Formula, Symmetry, Case, Method, Result, observed
Y3NiAl3Ge2, P-62m, -, DFT (LDA), formation energy per atom -0.83 eV per atom, -
zinc-blende aluminum arsenide, -, (001)-plane biaxial strain: -3%, GLLB-SC, theoretical band gap E_g 2.15 eV, "unstrained AlAs (cubic, F-43m): band gap 2.16 eV (indirect)"